Simulation summary

1. α-cristobalite SiO2(101) with 2.4 OSiMe3 and 2.4 OH per nm², O atom (in a molecule with no bond to the surface; bonded to H and C; accepting an H bond from O, donating an H bond to O) of intact adsorbed MeOH, coverage 0.61 per nm²: PBEsol ΔSCF on r2SCAN+rVV10 geometries (remark: its lab check passed, but had no case like this; one of several forms of this termination) core-level O 1s binding energy (from the vacuum level of the adsorbate-free surface, calibrated to one measured line) 537.83 eV, core-level O 1s binding-energy shift (relative to the substrate's own line) 0.61 eV
2. clean TiN(100) surface, reaction [C2H5S]* + Ru(tmm)(CO)3 → [C2H5S]Ru(tmm)(CO)2* + CO (Ru(tmm)(CO)3 = tricarbonyl(trimethylenemethane)ruthenium) at a full inhibitor layer of ethanethiol (bound by EtSH → C2H5S* + ½ H2; 5.0 per nm²), 1.78 nm² cell, gas at 10 Pa: transition-state theory on rev-vdW-DF2//r2SCAN+rVV10 (remark: not checked against measurements; an unconfirmed saddle; other bonds change too; with estimated vibrations) log10 of the reverse rate constant in s⁻¹ (250 °C) 6.6, log10 of the reaction probability per collision (250 °C) -24.6
3. gaseous Mo(PMe3)2, name: bis(trimethylphosphine)molybdenum: ωB97M-V//ωB97X-D3(BJ) (remark: not checked against measurements) vertical ionization energy 4.11 eV, adiabatic ionization energy 4.03 eV
4. Ti (0001) surface, no adsorbates, etch step CF4(g) → CF3 (on 3 Ti) + F (on 3 Ti) (CF4 breaking its C-F bond), 1.19 nm² cell: rev-vdW-DF2//r2SCAN+rVV10 (remark: not checked against measurements; its electronic state is in doubt; r2SCAN+rVV10's magnetism here may be an artefact) activation barrier (from the adsorbed state) 0.58 eV, transition-state energy (relative to the separated reactants) 0.47 eV, reverse barrier 4.01 eV, overall barrier (largest rise from any state to a later one) 0.58 eV
5. gaseous Ir(hfac)(cod), name: (1,5-cyclooctadiene)(hexafluoroacetylacetonato)iridium: ωB97X-D3(BJ) zero-point energy 6.919 eV
6. GaN (space group P6_3mc, hexagonal), wurtzite structure, in shear on (10-11) along [-12-10], other stresses relaxed: DFT-r2SCAN shortest Ga-N distance (among the unstrained crystal's neighbours, at the highest stress) 1.9 Å, longest Ga-N distance (among the unstrained crystal's neighbours, at the highest stress) 2.08 Å
7. tetragonal polymorph of HfO2 (P42/nmc) with silicon replacing 6.25% of the host cations, clamped to the polar phase's (001) plane at 0% biaxial strain, in its own lowest orientation, one quasi-random Hf30Si2O64 cell: DFT (LDA) (remark: the same calculation in r2SCAN+rVV10 missed its lab check; the tetragonal cell is distorted, and is tetragonal only on average) mean static permittivity (at fixed strain) 28.3, static permittivity normal to the film (at fixed strain, with its fourfold axis in the film's plane) 32.6, lowest principal static permittivity (at fixed strain) 18.9, middle principal static permittivity (at fixed strain) 30.3, highest principal static permittivity (at fixed strain) 35.7
8. polar orthorhombic (Pca21) HfO2 with uncompensated vacancies on 3.12% of the O sites, (001) film at +2% biaxial strain, Hf32O62 cell: DFT-PBEsol (remark: not checked against measurements) mean static permittivity (at fixed strain) 24.8, static permittivity normal to the film (at fixed strain) 24.1, mean optical permittivity 5.56, static permittivity along the long axis a (at fixed strain) 22.0, static permittivity along b (at fixed strain) 28.3, static permittivity along the polar axis c (at fixed strain) 24.1
9. step NH3* + F* → NH2* + HF* on Mo(110) with a preadsorbed F coverage of 10.7 nm⁻², 1.12 nm² cell: rev-vdW-DF2 (remark: this method missed its lab check on clean surfaces' barriers; an adsorbed state may be short-lived; the layer has a lower arrangement that the search missed; the layer rearranges into a higher form than its reference, and a lower one may exist) reverse activation barrier from the separately adsorbed products 0.42 eV
10. ZrO2 (space group Pca21), interstitial Pd: DD-RSH-CAM (remark: a lower state may be missing; less sure for a partly filled d or f shell; a charge may not be stable; this method missed its lab check) transition level above valence band (+4/+3) 1.89 eV, transition level below conduction band (+4/+3) 4.58 eV, transition level above valence band (+3/+2) 1.94 eV, transition level below conduction band (+3/+2) 4.53 eV
11. Ru(0001)-(2×2) with 0.25 ML of O in hcp sites, O atom (in CO; bonded to C) of reacted W(CO)6 (split into C5O5W (on Ru) and CO (on Ru)), coverage 0.99 per nm²: PBEsol ΔSCF on r2SCAN+rVV10 geometries (remark: its lab check passed, but had no case like this; other products may be lower) core-level O 1s binding energy (from the Fermi level, calibrated to one measured line) 531.72 eV
12. Al-terminated L12 Al3Sc(100) with one adsorbed N atom per cell, 134 Å² surface cell: DFT-r2SCAN mean Al-N bond length between added atoms and the substrate 2.00 Å, mean Sc-N bond length between added atoms and the substrate 2.41 Å
13. TiF4 on amorphous HfO2 with 6.7 OH/nm², coverage 0.84 per nm², intact: r2SCAN+rVV10 (remark: not checked against measurements; partly dissociated, with a bond stretched by over 18%; one small patch, and a learned potential made the glass; a bond of the surface opens) adsorption energy (negative if bound) -2.52 eV
14. zb-AlN supercell whose cation sublattice is 8.33% calcium and whose anion sublattice is 8.33% oxygen, stress-free, one quasi-random Al44Ca4N44O4 cell: HSE06 on r2SCAN+rVV10 geometries (remark: not checked against measurements) energy relative to the wurtzite phase 50.5 meV per formula unit
15. low-density non-crystalline InGaZnO4 (mass density 5.53 g/cm³), 10 non-hydroxyl O atoms (those within 4 Å of the defect) at interstitial H (charge -1; as a hydroxyl; nearest metals In at 2.5 Å, Ga at 2.6 Å, In at 2.8 Å, In at 2.8 Å and Zn at 2.9 Å): DFT-r2SCAN (remark: not checked against measurements; a learned potential made the glass; it may ionize in a larger cell; metals trap two of the electrons, and in HSE06 such forms are almost never as stable as charge +1; without the cell's charged background, about 0.2 eV higher per unit of positive charge) mean initial-state O 1s binding-energy shift (relative to the same atoms without the defect) -0.15 eV
16. O dangling bond (backed by one Si) with F in place of the O near the interface of SiO2 on Si0.75Ge0.25(110) strained to Si, 5.8 Å into the amorphous SiO2 from interface 1: HISS (remark: one site in one model; not checked against measurements) passivation reaction energy (negative if exothermic) exchanging atoms with F2 molecules and O2 molecules (Fermi level at mid-gap of Si0.75Ge0.25) -2.89 eV
17. [Mg(C2H4NO2)(H2O)4]+ (solvent: water), octahedral, singlet, ligand bound by 1 amine N and 1 carboxyl O; ligand, in any protonation state: glycinate: B3LYP-D4/C-PCM with no outer waters O-H bond length of the most positive H 0.971 Å, zero-point energy 438.0 kJ/mol, coordination number of Mg 6
18. an adatom of C on free-standing monolayer 2H-WSe2: dielectric-dependent range-separated hybrid r2SCAN most stable charge with Fermi level in mid gap 0.00 e, highest stable charge 2 e, lowest stable charge -1 e
19. rock-salt-structured MgO with Mg-site Be substitution (2 in 16 f.u.), one quasi-random cell, (111) film at -2% biaxial strain, space group P1: DFT (LDA) (remark: not checked against measurements) strain energy relative to the stress-free cell 16.8 meV per formula unit, mean in-plane stress (positive if tensile) -7.9 GPa
20. gaseous Ir(PF3)2, name: bis(trifluorophosphine)iridium: B2GP-PLYP-D3(BJ)//ωB97X-D3(BJ) (remark: not checked against measurements; spin-contaminated) vertical ionization energy 8.35 eV
21. aqueous-phase OH⁻-induced scission of the phosphorus–oxygen bond in PO(OH)2-OPO(OH)2 (a cluster representing phosphorus-doped silica glass), 3 further explicit waters, etchant at 1 mol/L, dissociative path: B3LYP-D4/C-PCM (remark: this method missed its lab check) Gibbs energy rise at 25 °C (between the two points that set ωB97M-V's barrier) 102.1 kJ/mol
22. fluorine substituting for oxygen in amorphous indium gallium zinc oxide (In:Ga:Zn = 5:1:3), at an O site originally bonded to Ga at 1.85 Å, Zn at 1.94 Å, Zn at 1.95 Å, Fermi level at the conduction band minimum, against ½F2 and ½O2: HISS (remark: a learned potential made the glass; not checked against measurements; one site in one model) formation energy (charge +1) -0.15 eV, formation energy (charge -1) 0.44 eV
23. CaZn5 (space group P6/mmm), r2SCAN structure: PBEsol + Boltzmann transport with a constant mean free path (remark: not checked against measurements) transverse orbital magnetoresistance Δρ/ρ (averaged over three axes, with field times mean free path at 100 T nm) 2.6 %, transverse orbital magnetoresistance Δρ/ρ (averaged over three axes, with field times mean free path at 1000 T nm) 59 %, longitudinal orbital magnetoresistance Δρ/ρ (averaged over three axes, with field times mean free path at 100 T nm) 1.1 %, longitudinal orbital magnetoresistance Δρ/ρ (averaged over three axes, with field times mean free path at 1000 T nm) 17 %
24. bare NiSi(010), in the setting Pnma, whose b is the shortest axis versus amorphous SiO2 with 4.1 OH per nm², initial uptake of RuO4 with no inhibitor, precursor at 10 Pa: transition-state theory on optB88-vdW//r2SCAN+rVV10 (no better than guessing on published processes) (remark: r2SCAN+rVV10 missed its lab check on sticking probabilities; first steps on ideal surfaces, not a film's selectivity; one patch of a glass that a learned potential made; the limits are for a further step that takes 1 s or no time; the slab has a lower form; this approach missed its lab check on selectivity; uptake on NiSi(010) may be too high) lower limit of log10 of the uptake rate on NiSi(010) over that on SiO2 (150 °C) 10.1, lower limit of log10 of the uptake rate on NiSi(010) over that on SiO2 (250 °C) 9.0, lower limit of log10 of the uptake rate on NiSi(010) over that on SiO2 (350 °C) 8.2, upper limit of log10 of the uptake rate on NiSi(010) over that on SiO2 (150 °C) 22.2, upper limit of log10 of the uptake rate on NiSi(010) over that on SiO2 (250 °C) 21.1, upper limit of log10 of the uptake rate on NiSi(010) over that on SiO2 (350 °C) 20.3